Simulation summary

formula & space group & theory & result & experimental value \\
\hline
Ce$_4$Ge$_6$Mg$_7$ & C2/m & DFT (r2SCAN) & net magnetic moment μ 0.32 μ_B/atom & - \\
PtSn$_6$Sr$_2$ & P$\bar{3}$m1 & DFT (r2SCAN) & electron occupation of the 5d subshell per platinum atom 9.1; mean energy of the filled platinum 5d states measured from the Fermi level -3.69 eV; electron occupation of the 5s subshell per tin atom 1.6; mean energy of the filled tin 5s states measured from the Fermi level -7.23 eV; electron occupation of the 5p subshell per tin atom 2.8; mean energy of the filled tin 5p states measured from the Fermi level -3.02 eV & - \\
Ca$_{11}$O$_{18}$SSi$_4$ & I4/mmm & r²SCAN shifted to the HSE06 gap & static index of refraction (electronic only) 1.75; high-frequency dielectric constant 3.05; n(589 nm) 1.77; optical anisotropy Δn in the long-wavelength limit 0.015; birefringence at 589 nm 0.015; Abbe number 43 & Ca11O18SSi4 (jasmundite, I-4m2): refractive index 1.75 (at 589 nm) \\
LaIn & Cmcm & DFT (r2SCAN) & electron occupation of the 5p subshell per indium atom 2.3; mean energy of the filled indium 5p states measured from the Fermi level -1.40 eV & - \\
Ca3Fe2Cu2As4 & P2/c & DFT (r2SCAN) & K$_0$ 71 GPa & - \\
Ge$_2$Te$_3$ & R$\bar{3}$m & r²SCAN+rVV10 & partial DOS of Ge 4s states at E$_F$ per eV and Ge atom 0.27; partial DOS of Ge 4p states at E$_F$ per eV and Ge atom 0.085; partial DOS of Te 5s states at E$_F$ per eV and Te atom 0.008; partial DOS of Te 5p states at E$_F$ per eV and Te atom 0.60 & - \\
Ac$_2$MgO$_6$V & R$\bar{3}$ & r²SCAN + spin-orbit coupling & spin magnetisation 0.09 T & - \\
LiPdTlZr & F$\bar{4}$3m & DFT (r2SCAN) & electron effective mass m$_n$* (density of states) 2.4 m₀; effective density of states for electrons at room temperature 9.2e+19 per cm³; energy of the next conduction band above the lowest one 1.15 eV; m$_h$* 0.64 m₀; density of states effective mass of holes 3.6 m₀; hole effective density of states (Nv) at room temperature 1.7e+20 per cm³ & - \\
Cu$_2$Ga$_4$Zr$_3$ & C2/m & DFT (r2SCAN) & (ρλ)_max (worst transport axis) 25.1 ×10⁻¹⁶ Ω m² & - \\
Al$_2$CoF$_9$ & C2/m & hybrid DFT (HSE06) & computed energy band gap 3.96 eV & - \\
C$_{12}$H$_{10}$N$_4$O$_6$ & C2/c & r²SCAN+rVV10 & conduction-band effective mass 6.20 m₀ & - \\
BaSn5Te7 & Cmcm & r²SCAN+rVV10 & partial DOS of Ba 5d states at E$_F$ per eV and Ba atom 0.21; partial DOS of Sn 5s states at E$_F$ per eV and Sn atom 0.30; partial DOS of Sn 5p states at E$_F$ per eV and Sn atom 0.12; partial DOS of Te 5s states at E$_F$ per eV and Te atom 0.012; partial DOS of Te 5p states at E$_F$ per eV and Te atom 0.51 & - \\
AlKTe$_2$ & I4/mcm & r²SCAN+rVV10 & average partial charge on potassium by Bader partitioning 0.80 e; average partial charge on aluminum by Bader partitioning 1.99 e; average partial charge on tellurium by Bader partitioning -1.39 e & - \\
BeCl$_4$In$_2$ & I$\bar{4}$2m & r²SCAN+rVV10 & effective hole mass parallel to the ab plane 2.8 m₀; hole effective mass along the c axis 0.029 m₀ & - \\
La2Pd4InAl3 & P-4m2 & DFT (r2SCAN) & interband contribution to ε$_2$ at 3 eV 5.4; interband contribution to ε$_2$ at 5 eV 6.0 & - \\
As$_3$La$_4$S & P2/c & hybrid DFT (HSE06) & computed energy band gap 0.00 eV & - \\
Pt$_6$Sc$_5$Y & Cmmm & DFT (r2SCAN) & absorption cross section per particle volume (C$_{abs}$/V) for a small sphere immersed in water, 400 to 700 nm 32 μm²/μm³; absorption cross section per particle volume (C$_{abs}$/V) for a small sphere immersed in water, 700 to 1350 nm 5.7 μm²/μm³ & - \\
Sm3TaO7 & C2221 & r²SCAN shifted to the HSE06 gap & RI at 589 nm (along a) 2.06; index of refraction for b-polarized light (589 nm) 2.07; refractive index for 589 nm light polarised parallel to the c-axis 2.01 & - \\
V2NiRu & P4/mmm & DFT (r2SCAN) & highest spin moment in any atom-centred sphere 0.55 Bohr magnetons & - \\
Br$_6$LiNa$_2$V & R3 & r²SCAN+U+rVV10 & mean Na Bader volume 9.7 Å^3; mean Li Bader volume 4.0 Å^3; mean V Bader volume 10.4 Å^3; mean Br Bader volume 37.3 Å^3 & - \\
AlPt$_4$Si$_3$ & Pm & DFT (r2SCAN) & absorption cross section per particle volume (C$_{abs}$/V) for a small sphere immersed in water, 400 to 700 nm 9.9 μm²/μm³; absorption cross section per particle volume (C$_{abs}$/V) for a small sphere immersed in water, 700 to 1350 nm 6.6 μm²/μm³ & - \\
F$_7$RbTl$_2$Zn$_2$ & I4/mmm & DFT (r2SCAN) & formation enthalpy -2.47 eV atom⁻¹ & - \\
Ga$_2$Hf & Imma & DFT (r2SCAN) & Fermi-level density of states g(E$_F$) in the presence of SOC 0.17 per eV per atom & - \\
S$_8$Tl$_4$UY$_3$ & R$\bar{3}$m & r²SCAN+rVV10 & E$_{hull}$ 19 meV per atom; cohesive energy 4.94 eV atom⁻¹; calculated density 6.27 g/cm3 & - \\
L12 LaTl3 & Pm-3m & DFT (r2SCAN) & free-carrier plasma frequency 5.58 eV; rms electron group velocity at E$_F$ 7.91 ×10⁵ m/s; λ × ρ$_0$ 13.5 ×10⁻¹⁶ Ω m² & - \\
F$_8$Na$_2$NpPb & Pmmm & r²SCAN+U & shortest Np–F distance 2.21 Å; shortest Na–F distance 2.30 Å; shortest Pb–F distance 2.45 Å & - \\
Ti8Rh7Al15 & Imm2 & DFT (r2SCAN) & partial DOS of Ti 3d states at E$_F$ per eV and Ti atom 1.13; partial DOS of Rh 4d states at E$_F$ per eV and Rh atom 0.33; partial DOS of Al 3p states at E$_F$ per eV and Al atom 0.22 & - \\
Au$_2$Ge$_2$SrY & P$\bar{3}$m1 & DFT (r2SCAN) & formation enthalpy -0.83 eV atom⁻¹ & - \\
Mn2ZnGa & P4/mmm & DFT (r2SCAN) & net magnetic moment μ 0.00 μ_B/atom & - \\
Pd$_{12}$ScSn$_3$ & P4/mmm & DFT (r2SCAN) & CIELAB lightness 84; redness (a*) -2; b* (CIELAB color) 3; C* 3 & - \\
Br$_3$H$_6$N$_2$Sc & P$\bar{1}$ & r²SCAN+rVV10 shifted to the HSE06 gap & n (λ = 589 nm, E at 5° to c) 1.82; n(589 nm) at 12° from the a axis 1.84; refractive index for 589 nm light polarised at an angle of 38° to the b-axis 1.85 & - \\
ordered Na$_{1.5}$Li$_{1.5}$FeF$_6$ & Ia$\bar{3}$d & r²SCAN+U & modulus of elasticity in shear 25.3 GPa; E-modulus 64.6 GPa; Poisson's coefficient ν 0.28; calculated density 3.06 g/cm3; inverse volume compressibility 48.1 GPa; universal anisotropy factor A$_U$ 0.02 & density 2.995 g/cm³ (garnet, powder, experimental density, not X-ray) \\